At the GGA-PBEsol level, AgAl₅ (P2/m) shows a bulk modulus B of 90 GPa.
According to PET-OMAD-S (machine-learned potential), B₃NP₂ (Imm2) has a bulk modulus B of 202 GPa.
According to GGA-PBEsol, MnPSe (Pmn21) has a bulk modulus B of 161 GPa.
According to GGA-PBEsol, SrAu₂AgZn₂ (P-3m1) has a bulk modulus B of 72 GPa.